DFT results

r²SCAN gives the ruthenium phosphide Ru3P2 in P-3m1 an enthalpy of formation of -0.56 eV per atom.
GGA-PBE predicts that gamma-Nb4N3 in I4/mmm has an enthalpy of formation of -0.99 eV per atom.